Calculations on gaseous TaF5(py)⁺ (doublet, cation of: pentafluoro(pyridine)tantalum) with ωB97X-D3(BJ) yield a Hirshfeld spin population on the pyridine ligand of 1.